DFT results

Q: What does r2SCAN+rVV10 give for the band of the O-H stretch of weakly hydrogen-bonded OH bonded to Si (the higher in wavenumber of 2 such; 3 modes per cell) at the reacting site before the step O-H* + MoCl5 → O-MoCl4* + HCl on SiO₂(101) (α-cristobalite, 4.9 single silanols/nm²) (1.6 nm² cell)?
A: The d_avg of the bonds involved in the stretching mode is 0.964 Å, the Cartesian spring constant between the bonded atoms along the internuclear axis is 48.9 eV/Å² and the hydrogen-to-oxygen distance in the hydrogen bond is 2.55 Å.